ωB97M-V//r2SCAN+rVV10 run on HNEt2 adsorbed on hydroxylated anatase TiO2(001), with 4.7 terminal OH per nm², coverage 0.78 per nm², reacted: C4H12N (with H from the surface, unbound) (remark: not checked against measurements; the real surface's reconstruction is left out; other products may be lower) finished: reactive chemisorption energy, gas-phase reference (negative = exothermic) = -1.32 eV